## Zr2TaB6 [P6/mmm]
r2SCAN meta-GGA results
unscreened Drude plasma frequency ħω_p: 6.85 eV
position of the lowest plasmon resonance: 21.67 eV
negative of the ratio of the real to the imaginary part of the permittivity at 633 nm: 0.04
solar absorptance α_s (opaque): 39 %
daylight transmittance of a 10 nm film: 30 %
energy width ΔE of the hyperbolic window: 0.00 eV

## Mg5NiRh4 [P4/mmm]
r2SCAN meta-GGA results
Ni 3d orbital occupancy per atom: 9.1
band center ε_3d − E_F of occupied Ni states: -1.38 eV
Rh 4d orbital occupancy per atom: 8.9
band center ε_4d − E_F of occupied Rh states: -1.76 eV

## Mg14CoAlO16 [Pmmm]
r2SCAN+U results
mean Bader atomic volume of magnesium: 4.5 Å3
mean Bader atomic volume of cobalt: 11.0 Å3
mean Bader atomic volume of aluminum: 3.3 Å3
mean Bader atomic volume of oxygen: 13.7 Å3

## CsFeUSe3 [Cmcm]
r2SCAN+rVV10 results
cell volume per atom: 29.3 Å3/atom